Computed values

one Ni adatom at the triangular-microfaceted B step of the Mg(0001) surface by r²SCAN+rVV10 (remark: this method missed its lab check on metal adatoms; the adatom is metastable, as it's lower once it enters or rearranges the surface) -> adatom binding energy at the foot of the step, relative to the free atom (negative if bound) -3.744 eV
single Cr adatom at a close-packed step of Cu(100) by PBEsol (remark: the same calculation in r2SCAN+rVV10 missed its lab check on metal adatoms) -> adatom binding energy at the foot of the step, relative to the free atom (negative if bound) -3.227 eV
single adatom of Mg at a step of type A (square microfacet) on Pd(111) by r²SCAN+rVV10 (remark: this method missed its lab check on metal adatoms; the slab's magnetism may be an artefact) -> adatom binding energy at the foot of the step, relative to the free atom (negative if bound) -3.799 eV
a single Cu adatom at a close-packed step of Nb(110) by RPBE (remark: the same calculation in r2SCAN+rVV10 missed its lab check on metal adatoms; the slab's magnetism may be an artefact) -> adatom binding energy at the foot of the step, relative to the free atom (negative if bound) -3.359 eV
single Rh adatom at a close-packed step of Al(100) by PBEsol (remark: the same calculation in r2SCAN+rVV10 missed its lab check on metal adatoms; the adatom is metastable, as it's lower once it enters or rearranges the surface) -> adatom binding energy at the foot of the step, relative to the free atom (negative if bound) -7.672 eV
one Bi adatom at the triangular-microfaceted B step of the Ti(0001) surface by r²SCAN+rVV10 (remark: this method missed its lab check on metal adatoms) -> adatom binding energy at the foot of the step, relative to the free atom (negative if bound) -4.616 eV
a single Rh adatom at an A step (with a square microfacet) of Zn(0001) by RPBE (remark: the same calculation in r2SCAN+rVV10 missed its lab check on metal adatoms; the adatom is metastable, as it's lower once it enters or rearranges the surface; the adatom is partly embedded, or the surface buckles under it) -> adatom binding energy at the foot of the step, relative to the free atom (negative if bound) -4.531 eV
single adatom of Bi at a step of type A (square microfacet) on Os(0001) by r²SCAN+rVV10 (remark: this method missed its lab check on metal adatoms) -> adatom binding energy at the foot of the step, relative to the free atom (negative if bound) -5.378 eV